DFT results

According to r2SCAN+U, NbV4O5 (space group C2/m) has a largest atomic moment of 2.15 μB and a magnetisation of 0.00 T.
According to r2SCAN, Ti6Co8Ni8Si7 (space group Fm-3m, No. 225) has an energy of formation of -0.62 eV per atom.
At the r2SCAN level, CsNaFe2O4 (space group Pc, No. 7) shows a volume of 16.6 Å³ per atom.
According to r2SCAN+rVV10, Li8Mn2ON4 (space group I4/m, No. 87) has a volume of 8.7 Å³ per atom.